DFT results

cubic titanium hydride(110) surface, thickness t = 10.8 Å / WC / density of states within about 0.2 eV of the Fermi level: 0.538 states/eV per atom
MoSeTe [R3m], sheet, 1 layer / rVV10 / theoretical smallest direct gap: 1.405 eV